PBEsol on HSE06 geometries predicts that Ti on Hf's site in HfO2 (space group Pca21) (charge +2, spin 1, about C1 symmetry, nucleus: Ti with 7 O at 1.91 to 2.25 Å, part of the defect, 2.25 Å from the atom with the most spin) (remark: transition-metal guests' couplings missed their lab check; a lower, rearranged state exists; the electron may be partly the host's own; the orbital term is left out, and may be large) has a dipolar hyperfine constant T for ⁴⁷Ti (A∥ = a_iso + 2T) of 0.03 MHz.
r2SCAN+rVV10 on rev-vdW-DF2 geometries predicts that an ordered monolayer of the thiol C6H5F9S (R-SH → RS* + ½ H2, R = 1H,1H,2H,2H-perfluorohexyl) on bare Ir(111) (3.14 molecules per nm², 2 per cell) (remark: not checked against measurements) has a work function of the surface without the monolayer of 5.64 eV.
r2SCAN meta-GGA gives an O atom (bonded to 2 Ga and 1 Zn; 3.47 Å from the defect) at an O vacancy (charge +2; the missing O was bonded to 2 Ga and 1 Zn; nearest metals Zn at 1.8 Å, Ga at 2.1 Å, Ga at 2.6 Å, Zn at 3.0 Å and Ga at 3.3 Å) in amorphous gallium zinc oxide with an atomic Ga:Zn ratio of 2:1 (remark: not checked against measurements; a learned potential made the glass; without the cell's charged background, about 0.2 eV higher per unit of positive charge; with the core hole its sign may differ) an initial-state oxygen 1s core-electron binding energy minus its mean value in the film without defects of 0.02 eV and an O 1s binding energy shift without final-state effects, relative to the same atom in the absence of the defect of -0.12 eV.
RPBE//r2SCAN+rVV10 predicts that the reaction O-H* + O-Ti(OMe)3* → (O)2Ti(OMe)2* + MeOH (later ligand exchange; following O-H* + Ti(OMe)4 → O-Ti(OMe)3* + MeOH; the grafted Ti is bonded to one O and one OH of the surface) on hydroxylated anatase TiO2(001), with 4.7 terminal OH per nm² (1.28 nm² cell) (remark: r2SCAN+rVV10 missed its lab check on barriers; may be largely strain) has an activation energy of 1.00 eV and an Ea,rev (from adsorbed products) of 0.03 eV.
PBEsol on HSE06 geometries gives Na at the Ga position in zinc-blende GaAs (space group F-43m, cubic) (charge -1, spin 1/2, about C3v symmetry, nucleus: Na with 4 As at 2.65 to 2.68 Å, part of the defect, 2.68 Å from the atom with the most spin) a ²³Na NQCC of 0.32 MHz and an integrated spin magnetization in the atom's Voronoi volume of 0.051 electrons.
r2SCAN ΔSCF on r2SCAN+rVV10 geometries predicts that an N atom (in a molecule with no bond to the surface; bonded to 2 C and Si; one of 2 alike) of intact adsorbed SiH2(NEt2)2 on (0001)-oriented α-Al2O3 with its surface hydroxylated to 15.3 bridging OH per nm² (coverage 0.73 per nm²) (remark: its lab check passed, but had no case like this) has a N 1s binding energy (referenced to the vacuum level of the adsorbate-free surface, calibrated to one measured line) of 402.68 eV.
HSE06 hybrid DFT gives Y at the Al position in Al4Sb3As (space group P-43m, cubic) (an ordered alloy) a dNN(Y–As) at q = 0 of 2.76 Å and an off-center displacement of Y (charge state 0) of 0.23 Å.
r2SCAN meta-GGA predicts that an In atom (bonded to 6 O at 2.11 to 2.27 Å) (the higher in coupling of 2 such) in amorphous indium zinc oxide with an atomic In:Zn ratio of 1:2 (defect-free, quenched sample 3) (remark: such values missed their lab check, which had only other elements; a learned potential made the glass) has a C_Q(¹¹⁵In) of 183 MHz and an EFG asymmetry parameter η of 0.57.
r2SCAN+rVV10 predicts that GaN(10-10) carrying 2.0 × 10¹⁴ HF cm⁻² on a termination of one OH per top Ga and one H per top N (0.99 nm² cell) (remark: a rebuilt layer, which a real surface needn't reach) has a mean QTAIM (Bader) atomic charge in the starting surface, surface O subsequently bonded to 1 added H of -1.26 e and a Q_Bader (mean, after modification) of surface O bonded to 1 added H of -1.23 e.
GGA-PBEsol gives the band of the rock of CH3 bonded to Si (mixed with the torsion of OH bonded to Si; the 2nd highest in wavenumber of 3 such; one mode per cell) at the reacting site after the step O-H* + SiMe3(OMe) → O-SiMe2(OMe)* + CH4 on amorphous SiO2 with a surface OH density of 4.1 nm⁻² (1.5 nm² cell) (remark: not checked against measurements; one small patch, and a learned potential made the glass; the product may have lower forms; rough, from few k-points) an infrared intensity per cell, sum of the two in-plane polarizations of 2.4 km/mol.
ωB97M-V/SMD//B3LYP-D4 predicts that the reaction in which H2O2 in water oxidizes the germanium–silicon bond of the SiGe model cluster Ge(SiH3)(OH)F-SiH3 (3 further explicit waters, etchant at 1 mol/L, multistep oxidation) (remark: this method missed its lab check; the change with temperature is unreliable; rough, as its top isn't a saddle; ωB97M-V's barriers for Ge and SiGe are far above those from measured etch rates) has an effective activation Gibbs energy at 80 °C (maximum rise above the lowest preceding minimum, reactants included) of 84.5 kJ/mol and a log10(k_Eyring/s⁻¹) per bond at 80 °C with 1 mol/L etchant of 0.4.
RPBE//rev-vdW-DF2 predicts that SiHCl3* → SiHCl2* + Cl* on Si-terminated tetragonal WSi2(112) with 8.0 Cl/nm² preadsorbed (1.24 nm² cell) (remark: the surface itself rearranges; the layer rearranges into a lower form than its reference; the layer has a lower arrangement that the search missed; counts from the reactant's rearranged layer; the top may be too high, as its layer is in a higher form than the reactant's; may include a further rebuilding of the surface; the reactant is unbound in this method, so this means little) has a barrier height from the adsorbed reactant to the transition state of 4.83 eV.
PBE0-D3(BJ)//ωB97X-D3(BJ) predicts that gaseous RhBrCl2 (remark: a ground state's spin is unsure) has a ΔEST (triplet minus singlet) of -13.8 kJ/mol and an energy of the quintet relative to the singlet of 10.4 kJ/mol.
HSE06 hybrid DFT gives Sc on As's site in monoclinic As2Se3 (space group P21/c) (on the 4e site with 3 Se neighbours at a mean 2.42 Å) (remark: this charge state isn't settled) a dNN(Sc–Se) at q = -2 of 2.62 Å and an off-center displacement of Sc (charge state -2) of 0.63 Å.
HSE06 on r2SCAN geometries predicts that an O atom (bonded to 3 In and 1 Zn; 3.12 Å from the defect) at an O vacancy (charge 0; the missing O was bonded to 2 In and 2 Zn; nearest metals In at 1.5 Å, In at 2.0 Å, Zn at 2.5 Å, Zn at 2.9 Å and Zn at 3.0 Å) in amorphous indium zinc oxide with an atomic In:Zn ratio of 1:3 (remark: such values missed their lab check; a learned potential made the glass; includes a lasting rearrangement of the glass) has a ¹⁷O quadrupolar coupling constant C_Q of 2.39 MHz.
rev-vdW-DF2 predicts that N2H4 adsorbed on Mo(321) precovered with 3.6 N(CH3)2 per nm² (1.11 nm² cell) (remark: this method missed its lab check on clean surfaces) has a binding energy to the surface (negative if bound) of -1.19 eV and an adsorption energy penalty vs. the clean surface (positive = weaker binding) of 0.69 eV.
harmonic transition-state theory on optB88-vdW//rev-vdW-DF2 predicts that AlHCl2* dissociating to AlHCl* + Cl* on Al/Cu-terminated η2-CuAl(001) (b < c < a) (remark: the same calculation in rev-vdW-DF2 missed its lab check on barriers) has a log10(k1/s⁻¹), forward step, T = 200 °C of 9.3, a log10(k1/s⁻¹), forward step, T = 300 °C of 10.0, a log10(k1/s⁻¹), forward step, T = 400 °C of 10.5, a log10 kb (s⁻¹ per site, unit coverages) at 300 °C of 9.5 and a log10 of the reaction probability per gas-surface collision at 300 °C of 0.0.
r2SCAN meta-GGA gives Cl on O's site in amorphous Ga-Zn oxide (Ga:Zn = 1:1) (at an O site originally bonded to Ga at 1.84 Å, Ga at 1.89 Å, Zn at 1.91 Å) (remark: a learned potential made the glass; not checked against measurements; one site in one model; includes a lasting rearrangement of the glass) a Fermi level, counted upwards from the conduction band minimum, at which the ion takes two electrons and parts into a neutral O vacancy and a distant ion (charge +1) of 0.28 eV.
GGA-PBEsol predicts that lattice diffusion of Ni in Cu (remark: the same calculation in r2SCAN missed its lab check) has an energy difference between substitutional Ni and the most stable state of Ni there of 0.00 eV and a relative energy of the substitutional Ni–vacancy pair on Cu sites, referenced to the most stable Ni state there of 1.24 eV.
HSE06 hybrid DFT predicts that Al at the La position neighboring N at the O position in hexagonal La2O3 (charge +2, spin 1/2, on the O site with 4 La at a mean 2.39 Å, about C1 symmetry, nucleus: La with 6 O at 2.31 to 2.70 Å and 1 N at 2.65 Å, 2.65 Å from the atom with the most spin) has an integrated spin magnetization in the atom's Voronoi volume of 0.002 electrons, an integrated p spin density inside the atomic PAW sphere of 0.001 electrons and a f-electron spin density integrated over the atomic PAW sphere of 0.001 electrons.
PBEsol + Kubo-Greenwood predicts that randomly placed Si atoms on La sites in LaSi2 (space group I4_1/amd, tetragonal) (6.2 per 100 lattice sites, or 19% of the La sites, atoms at rest, averaged over directions) (remark: many defects may have changed form on relaxing; not fully relaxed) has a residual resistivity ρ0 of 63.3 μΩ-cm and a specific residual resistivity of the defects ρ0/c of 10 μΩ cm per % of sites.
r2SCAN meta-GGA predicts that Se on N's site at the threading screw (c-type) dislocation in AlN (space group P6_3mc, hexagonal) (Burgers vector [0001], line along [0001], lowest core structure found, one defect per 10.0 Å of line) (remark: this method missed its lab check in Si) has a segregation energy to the dislocation for charge state +1, sign chosen so that positive means attraction of 4.15 eV and a segregation energy to the dislocation for charge state 0, sign chosen so that positive means attraction of 5.46 eV.
r2SCAN on r2SCAN+rVV10 geometries gives a C atom (in C5MoO5; bonded to O, and to 3 Pt of the surface) of reacted Mo(CO)6 (split into C5MoO5 (on Pt) and CO (on Pt)) on bare Pt(111) (coverage 0.94 per nm²) (remark: other products may be lower) a Bader effective charge of carbon in the ground state of 0.76 e, a final-state partial charge on C from Bader analysis, including the charge of the core hole of -0.02 e and a Bader electrons gained by the adsorbate upon core-hole creation (overestimates the charge transfer) of 1.27.
HSE06 on r2SCAN+rVV10 geometries predicts that the SeWS/SWSe bilayer of Janus WSSe in the AbA BcB configuration (under a vertical pressure of 8 GPa, sites lettered from the bottom, anions in capitals) (remark: not checked against measurements) has an E_VBM(Γ) − E_vac (top side) of -4.533 eV, a proportion of the valence-band-edge state localised in layer 1 from the bottom of 46 %, a proportion of the valence-band-edge state localised in layer 2 from the bottom of 55 %, a vacuum-aligned CBM at K (top-side vacuum reference) of -3.519 eV, a CBM weight on layer 1 from the bottom of 100 % and a CBM weight on layer 2 from the bottom of 0.00 %.
r2SCAN meta-GGA predicts that N at the O position neighboring Si at the Y position in C-type Y2O3 (charge -2, C1 symmetry, local vibrational mode: the 3rd highest of 3, mainly a stretch of O-Si) (remark: its lab check passed, but had no case like this) has a harm. freq. of 664 cm⁻¹, a harmonic LVM frequency (defect nitrogen as ¹⁵N instead of ¹⁴N) of 664 cm⁻¹, a harmonic vibrational frequency with silicon-30 substituted for the defect's silicon-28 atom of 660 cm⁻¹ and a harmonic vibrational frequency with ¹⁸O substituted for ¹⁶O at an O site 1.75 Å from the defect Si atom of 651 cm⁻¹.
CCSD(T)//ωB97X-D3(BJ) gives F atom loss from gaseous TaF4(NH2) to form TaF3(NH2) (remark: not checked against measurements) a 0 K bond dissociation energy of 6.29 eV.
r2SCAN on HSE06 geometries predicts that N at the O position neighboring a vacant Mg site in rock-salt MgO (charge -1, spin 1, about C2v symmetry) (remark: such values missed their lab check; not corrected for spin contamination; values under 150 MHz may be the supercell's) has a spin-spin contribution to the zero-field splitting D of 40137 MHz and a magnitude of the spin-spin contribution to the fine-structure parameter E of 79 MHz.
HSE06 hybrid DFT gives a Si dangling bond (backed by three Si, a centre of the Pb family) with B in place of the Si near the interface of Si4O5N2 layer on Si(001) (0.9 Å into the Si from interface 1) (remark: one site in one model; shallow levels aren't counted) a stable charge state at the Si VBM of 0.00 e and an equilibrium defect charge for the Fermi level at EC of Si of -1 e.
rev-vdW-DF2 gives the loss of one F atom from adsorbed PF2O to the Co(0001) surface, leaving PFO* and F* (remark: this method missed its lab check) a barrier height from the adsorbed reactant to the transition state of 0.99 eV.
r2SCAN+rVV10//rev-vdW-DF2 predicts that the dissociation of adsorbed CH3C(CH3)CH3 into adsorbed CH3C(CH2)CH3 and H on the Hf/N-terminated HfN(100) surface (remark: the same calculation in rev-vdW-DF2 missed its lab check) has a barrier height from the adsorbed reactant to the transition state of 1.48 eV.
r2SCAN+rVV10 predicts that the etch step (*Ge)2(*GeH)Ge(CH3) + H2O(g) → (*Ge)2Ge(CH3)(OH) + *GeH2 (H2O breaking the Ge-Ge dimer bond) on Ge(100)-(2×1), with one H on each dimer atom (1.28 nm² cell) has a length of the newly formed Ge–O bond in the product of 1.82 Å and a length of the newly formed Ge–H bond in the product of 1.53 Å.
LAK on r2SCAN geometries predicts that InAlP2 (P-4m2) with Te on 3.12% of the P sites (6.8×10²⁰ cm⁻³) (ordered alloy, periodic array of neutral dopants, at the undoped r2SCAN lattice, no spin-orbit coupling) (remark: not checked against measurements) has a doping-induced shift of the lowest level of the split conduction band edge of -0.169 eV, a spectral weight of the lowest level of the split conduction band edge of 44 %, an E(2nd-lowest split CBM level, doped) − E_CBM(undoped) of 0.025 eV and an unfolding weight of the second CBM sublevel in order of increasing energy of 50 %.